Simulation summary

Task: estimate the HSE06 on r2SCAN geometries result for substitutional Ni on the Si site at the Si-core 90° Shockley partial in the basal plane of silicon carbide (SiC) (P63mc) (4H polytype, Burgers vector 1/3⟨1-100⟩, line along ⟨11-20⟩, glide plane (0001), core structure: glide set, with the single-period reconstruction, one defect per 12.3 Å of line) (remark: the same calculation in r2SCAN missed its lab check in Si).
Answer: defect–dislocation interaction energy, attraction counted as positive, Fermi energy 0.76 eV above the valence band edge 3.25 eV and defect–dislocation interaction energy, attraction counted as positive, Fermi energy 2.61 eV above the valence band edge 1.83 eV

Task: estimate the dielectric-dependent r2SCAN hybrid on r2SCAN geometries result for 90° Shockley partial dislocation with an Au interstitial in silicon (Si) (Fd-3m) (Burgers vector 1/6⟨112⟩, line along ⟨110⟩, glide plane (111), core structure: glide set, with the single-period reconstruction, one defect per 15.4 Å of line) (remark: the same calculation in r2SCAN missed its lab check; the clean core has a lower form, which was corrected for).
Answer: Eb to the dislocation (q = +1, Eb > 0 attractive) 1.50 eV

Q: What does dielectric-dependent r2SCAN hybrid on r2SCAN geometries give for interstitial F at the Sb core of the 30° Shockley partial in GaSb (F-43m) (Burgers vector 1/6⟨112⟩, line along ⟨110⟩, glide plane (111), core structure: glide set, with its core atoms paired along the line, one defect per 17.3 Å of line) (remark: the same calculation in r2SCAN missed its lab check in Si; includes the potential of a charged line, which depends on the cell; an electronic state is unsure)?
A: The Eb to the dislocation (q = -1, Eb > 0 attractive) is 0.83 eV.

Task: estimate the DFT-r2SCAN result for Ge_As at the Ga-core Lomer edge dislocation in gallium(III) arsenide (GaAs) (F-43m) (Burgers vector 1/2⟨110⟩, line along ⟨110⟩, glide plane (001), core structure: 5/7 ring, one defect per 16.0 Å of line) (remark: this method missed its lab check in Si; may be much too strong, as the cell's other dislocations add to the shear; includes the potential of a charged line, which depends on the cell; the crystal between the cell's cores is strongly sheared).
Answer: defect–dislocation interaction energy, attraction counted as positive, Fermi energy 0.24 eV above the valence band edge 0.27 eV and defect–dislocation interaction energy, attraction counted as positive, Fermi energy 0.37 eV above the valence band edge 0.27 eV

Q: What does dielectric-dependent r2SCAN hybrid on r2SCAN geometries give for Ni on In's site at the perfect screw dislocation in InP (F-43m) (Burgers vector 1/2⟨110⟩, line along ⟨110⟩, core structure: glide set, reconstructed with a double period, one defect per 16.7 Å of line) (remark: the same calculation in r2SCAN missed its lab check in Si)?
A: The Eb to the dislocation (Eb > 0 attractive), EF at midgap, q_core = 0, q_bulk = -1 is 0.58 eV.

Q: What does DFT-r2SCAN give for H interstitial at the P-core Lomer dislocation in gallium(III) phosphide (GaP) (F-43m) (Burgers vector 1/2⟨110⟩, line along ⟨110⟩, glide plane (001), core structure: 5/7 ring, one defect per 15.4 Å of line) (remark: this method missed its lab check in Si; may be much too strong, as the cell's other dislocations add to the shear; includes the potential of a charged line, which depends on the cell; the crystal between the cell's cores is strongly sheared)?
A: The defect–dislocation interaction energy, attraction counted as positive, Fermi energy 0.34 eV above the valence band edge is 0.47 eV and the defect–dislocation interaction energy, attraction counted as positive, Fermi energy 1.14 eV above the valence band edge is 1.51 eV.